DFT results

[r2SCAN+rVV10] 2H-MoS2 in P63/mmc, Pd on Mo's site: Bader charge on Pd for defect charge state q = +1 = 0.34 e, Bader charge on Pd for defect charge state q = -1 = 0.35 e